polar o-phase (Pca21) HfO2 (100) film with 6 layers of metal ions and vacuum on both sides, polar axis: c, substitution: 3 O → 2 N, substitutions per face per cell: 1, cell area: 25 Å² by PBEsol on r2SCAN+rVV10 geometries (remark: not checked against measurements; the bare film is only metastable) → oxygen-to-nitrogen exchange reaction energy of the bare film with NH3, evolving H2O, per 3 O replaced by 2 N (negative when favoured) 4.798 eV